| Compound | Space group | System | Theory | Remark | Result |
|---|---|---|---|---|---|
| 3C-carborundum | F-43m | Sc replacing Si (Sc_Si), 1E20 defects/cc, defect charge -1, free-carrier scattering off | r2SCAN + T-matrix and Boltzmann transport | this method missed its lab check on dopants that give free carriers | mean rate of pure mass-difference scattering of phonons by defects at 2 THz 0.025 ns⁻¹; mean rate of pure mass-difference scattering of phonons by defects at 3 THz 0.14 ns⁻¹; mean rate of pure mass-difference scattering of phonons by defects at 4 THz 0.56 ns⁻¹; mean rate of pure mass-difference scattering of phonons by defects at 6 THz 5.3 ns⁻¹; mean rate of pure mass-difference scattering of phonons by defects at 8 THz 38 ns⁻¹; mean rate of pure mass-difference scattering of phonons by defects at 12 THz 29 ns⁻¹ |
| sapphire (aluminum(III) oxide) | - | W replacing Al (W_Al), charge q = 0, 2S = 3, n_def = 1×10²⁰ cm⁻³ | r2SCAN + T-matrix and Boltzmann transport | this method missed its lab check; leaves out scattering by the defect's spin or reorientation | mean rate of pure mass-difference scattering of phonons by defects at 2 THz 4.2 ns⁻¹; mean rate of pure mass-difference scattering of phonons by defects at 3 THz 66 ns⁻¹; mean rate of pure mass-difference scattering of phonons by defects at 4 THz 570 ns⁻¹; mean rate of pure mass-difference scattering of phonons by defects at 6 THz 87 ns⁻¹; mean rate of pure mass-difference scattering of phonons by defects at 8 THz 70 ns⁻¹; mean rate of pure mass-difference scattering of phonons by defects at 12 THz 43 ns⁻¹ |
| rhombohedral IGZO | R3m | Ge replacing Zn (Ge_Zn), ordered model, q = +2, n_def = 1×10²⁰ cm⁻³, without phonon-carrier scattering | r2SCAN + T-matrix and Boltzmann transport | this method missed its lab check on dopants that give free carriers; the real, disordered material conducts heat much less well | mean rate of pure mass-difference scattering of phonons by defects at 0.5 THz 6.4e-05 ns⁻¹; mean rate of pure mass-difference scattering of phonons by defects at 1 THz 0.0011 ns⁻¹; mean rate of pure mass-difference scattering of phonons by defects at 1.5 THz 0.0066 ns⁻¹; mean rate of pure mass-difference scattering of phonons by defects at 2 THz 0.030 ns⁻¹; mean rate of pure mass-difference scattering of phonons by defects at 3 THz 0.48 ns⁻¹; mean rate of pure mass-difference scattering of phonons by defects at 4 THz 1.8 ns⁻¹ |